Computed values

rev-vdW-DF2//r²SCAN+rVV10 gives the removal of one surface atom as GeH(g) on Ge(111), with one H on each top Ge atom, after adsorbing 14.4 O per nm² (1.25 nm² cell) (remark: not checked against measurements; a rebuilt layer, which a real surface needn't reach; an upper bound) a removal energy at the easiest site found, with any ligands taken from the surface of 4.09 eV.